Crystal & Space group & Theory & Result \\
\hline
CuAuCa₄ & I422 & SOGGA11 & E_form -0.3 eV/atom \\
LiVO2 & P63/mmc & DFT (PBEsol) & cell volume per atom 8 Å³/atom \\